Calculated properties

Mg2Zn3S2Te3 [R3m], ε_[1-100] = -3%, uniaxial by GGA-PBEsol → mean atomic volume 25.7 Å³ per atom